First-principles data

Formula & Method & Remark & Energy at the step's foot relative to the terrace [eV] \\
\hline
single Cu adatom at a close-packed step on Cu(100) with 50% Ag in the edge row, at every other site & PBEsol & the adatom is metastable, as it's lower once it enters or rearranges the surface; the added element's arrangement is assumed & -0.489 \\